DFT results

hydroxylated α-cristobalite SiO2(101) (single silanols, 4.9 OH/nm²), band of the Si-O stretch of OH bonded to Si (mixed with the bend of OH bonded to Si; motion of the slab's own bonds; the higher in wavenumber of 2 such; 3 modes per cell) at the reacting site after the step O-H* + HfCp2Me2 → O-Hf(C5H5)2Me* + CH4, cell area 1.6 nm² by r²SCAN+rVV10 (remark: such values missed their lab check in r2SCAN+rVV10; the product may have lower forms) -> harmonic wavenumber of the band's lowest mode 967 cm-1, harmonic wavenumber of the band's highest mode 981 cm-1, harmonic wavenumber (as seen by a field normal to the surface) 970 cm-1, harmonic wavenumber (as seen by a field parallel to the surface) 977 cm-1